Crystal & System & Theory & Remark & Result \\
\hline
H-covered Si(100)-(2×1) at 1 ML (one H per dimer atom) & reaction Si-H* + CoCp2 → Si-Co(C5H5)* + CpH (ligand exchange on a hydrogen-ended surface), surface cell area 1.18 nm² & r2SCAN+rVV10 & not checked against measurements & reactant adsorption energy (negative if bound) -0.53 eV; energy change from the separated reactants to the separated products, at the energetically preferred site found 0.48 eV; energy of reaction from isolated reactants to adsorbed products, before any product desorbs 0.20 eV \\
amorphous SiO2 with 4.1 OH per nm² & etch step (*O)2Si(OH)2 + HCOOH(g) → (*O)Si(OCHO)(OH)2 + *OH (HCOOH breaking the Si-O back bond; once the site has reacted with 1 H2O), at the Si that starts bonded to O at 1.61, O at 1.63, O at 1.63 and O at 1.63 Å, whose 1.63 Å bond breaks, 1.45 nm² cell & HSE06-D3(BJ)//r2SCAN+rVV10 & not checked against measurements; one patch of a glass that a learned potential made; one site of one small amorphous model; the surface is metastable, as it has a lower form & E$_{ads}$ of the reactant (negative if bound) -0.87 eV; reaction energy from separated reactants to product 0.01 eV; product energy relative to the separated reactants at the best site found -0.18 eV \\
4H-SiC(0001) slab whose top-layer Si atoms are each capped with a single H & etch step (*C)3SiH + Br(g) → (*C)3Si• + HBr(g) (Br• taking H), 0.98 nm² supercell & HSE06-D3(BJ)//r2SCAN+rVV10 with a ωB97M-V cluster correction & not checked against measurements; on the hexagonally stacked one of this polytype's two terraces; without the halogen atom's spin-orbit coupling & E$_{ads}$ of the reactant (negative if bound) -0.29 eV; energy of the separated products relative to the separated reactants 0.28 eV \\
Ge(111), with one H on each top Ge atom & reaction Ge-H* + Hf(NMe2)4 → Ge-Hf(NMe2)3* + HNMe2 (ligand exchange on a hydrogen-ended surface), 1.25 nm² cell & rev-vdW-DF2//r2SCAN+rVV10 & not checked against measurements & reactant adsorption energy (negative if bound) -0.53 eV; overall reaction energy, from separated reactants to separated products -0.42 eV; energy of reaction from isolated reactants to adsorbed products, before any product desorbs -0.79 eV; desorption energy of the volatile product 0.37 eV \\
Si$_{0.5}$Ge$_{0.5}$(100)-(2×1), with one F on each dimer atom & etch step (*Si)2GeF2 + HF(g) → (*Si)GeF3 + *SiH (HF breaking the Ge-Si back bond; once the site has reacted with 1 F2), reactant-state bonds at one Ge centre: r(Ge–F) = 1.72/1.77 Å, r(Ge–Si) = 2.39/2.40 Å, cell area = 1.22 nm² & ωB97M-V//r2SCAN+rVV10 with a CCSD(T) cluster correction & not checked against measurements; one random arrangement of the alloy & reactant adsorption energy before reaction (negative means binding) -0.50 eV; reaction energy from the separated reactants to the product -0.24 eV \\
β-Si$_3$N$_4$(0001) surface with 6.0 OH/nm² and 6.0 NH/nm² & reaction O-H* + Hf(NMe2)4 → O-Hf(NMe2)3* + HNMe2 (first ligand exchange), surface cell area 1.50 nm² & HSE06-D3(BJ)//r2SCAN+rVV10 & not checked against measurements & reactant adsorption energy (negative if bound) -0.89 eV; overall reaction energy, from separated reactants to separated products -1.71 eV; energy of reaction from isolated reactants to adsorbed products, before any product desorbs -1.99 eV; desorption energy of the volatile product 0.29 eV \\
H/AlN(000$\bar{1}$) & reaction H(g) + H* → H2(g) (abstraction by a radical) at a surface N atom, three out of four top-layer atoms carry H, 1.00 nm² simulation cell & rev-vdW-DF2//r2SCAN+rVV10 & not checked against measurements & reactant adsorption energy (negative if bound) -0.12 eV; overall reaction energy, from separated reactants to separated products -0.08 eV; energy of reaction from isolated reactants to adsorbed products, before any product desorbs -0.15 eV; desorption energy of the volatile product 0.07 eV \\
OH-terminated α-Al$_2$O$_3$(0001) with a bridging-OH coverage of 15.3 per nm² & reaction O-H* + SiMe3(NHSiMe3) → O-SiMe3* + SiMe3(NH2) (first ligand exchange), surface cell area 1.37 nm² & HSE06-D3(BJ)//r2SCAN+rVV10 & not checked against measurements & reactant adsorption energy (negative if bound) -0.96 eV; overall reaction energy, from separated reactants to separated products -0.36 eV; energy change from the separated reactants to the separated products, at the energetically preferred site found -0.49 eV; energy of reaction from isolated reactants to adsorbed products, before any product desorbs -1.17 eV; desorption energy of the volatile product 0.81 eV \\
hydroxylated m-HfO$_2$(001), OH_br density = 7.6 nm⁻² (br = bridging) & reaction O-H* + HfCl4 → O-HfCl3* + HCl (first ligand exchange), surface cell area 1.06 nm² & RPBE//r2SCAN+rVV10 & not checked against measurements & reactant adsorption energy (negative if bound) -0.53 eV; overall reaction energy, from separated reactants to separated products 0.13 eV; energy change from the separated reactants to the separated products, at the energetically preferred site found -0.58 eV; energy of reaction from isolated reactants to adsorbed products, before any product desorbs 0.35 eV; desorption energy of the volatile product -0.21 eV \\